At the r²SCAN level, RhO2 (space group P4_2/mnm, #136) shows a mean Bader basin volume V_Bader of Rh of 10.7 Å³ and a mean Bader basin volume V_Bader of O of 10.2 Å³.
According to r²SCAN, Sc2WC3 (space group Pbam, #55) has a mean Bader basin volume V_Bader of Sc of 9.6 Å³, a mean Bader basin volume V_Bader of W of 13.7 Å³ and a mean Bader basin volume V_Bader of C of 12.9 Å³.
At the r²SCAN level, Ir2AuZn4 (space group Cmmm) shows a mean Bader basin volume V_Bader of Ir of 19.6 Å³, a mean Bader basin volume V_Bader of Au of 19.2 Å³ and a mean Bader basin volume V_Bader of Zn of 12.2 Å³.
At the r²SCAN+rVV10 level, Rb2Pt3PuS6 (space group Fmmm, #69) shows a mean Bader basin volume V_Bader of Rb of 26.9 Å³, a mean Bader basin volume V_Bader of Pt of 21.2 Å³, a mean Bader basin volume V_Bader of Pu of 18.0 Å³ and a mean Bader basin volume V_Bader of S of 25.9 Å³.
According to r²SCAN, Ca2Pt5Ge3 (space group Ibam, #72) has a mean Bader basin volume V_Bader of Ca of 13.4 Å³, a mean Bader basin volume V_Bader of Pt of 22.7 Å³ and a mean Bader basin volume V_Bader of Ge of 15.8 Å³.
At the r²SCAN level, Zr3RuB7 (space group Cmcm, #63) shows a mean Bader basin volume V_Bader of Zr of 12.5 Å³, a mean Bader basin volume V_Bader of Ru of 13.1 Å³ and a mean Bader basin volume V_Bader of B of 9.1 Å³.
According to r²SCAN, ordered Hf0.5Zr1.5Rh (space group P4mm, #99) has a mean Bader basin volume V_Bader of Hf of 17.2 Å³, a mean Bader basin volume V_Bader of Zr of 16.6 Å³ and a mean Bader basin volume V_Bader of Rh of 22.8 Å³.
At the r²SCAN+rVV10 level, KBiGeTe3 (space group P3m1, #156) shows a mean Bader basin volume V_Bader of K of 22.6 Å³, a mean Bader basin volume V_Bader of Bi of 26.3 Å³, a mean Bader basin volume V_Bader of Ge of 21.3 Å³ and a mean Bader basin volume V_Bader of Te of 42.6 Å³.